First-principles data

* rock-salt ScAs (Fm-3m): GGA-PBEsol N(E) within ~0.4 eV of E$_{F}$ 0.151 states/eV per atom, isotropic shear modulus μ (Hill approximation) 57.06 GPa, polycrystalline Young's modulus (Hill) 142.2 GPa, elastic stiffness coefficient c$_{11}$ 213.4 GPa, elastic stiffness coefficient c$_{12}$ 33.29 GPa, elastic stiffness coefficient c$_{44}$ 41.68 GPa
* InN (indium nitride), ε$_{biax}$ = -1.2% in the (0001) plane: GGA-PBEsol lattice strain Δd/d$_{0}$ of the (0001) planes 0.939 %